Simulation summary

| Compound | Symmetry | System | Method | Remark | Result |
|---|---|---|---|---|---|
| Cu₃AsS₄ | P4̄3m | +2.4% biaxial strain in the (001) plane | PBEsol | without LO-TO splitting | ω_max(Γ) 323 1/cm |
| Mg₅TaO₆ | C2/m | - | r2SCAN | doubtful: a missing or small moment may come from starting with too little spin, or none | softest optical mode frequency at q = 0 (negative if unstable) 122.0 1/cm |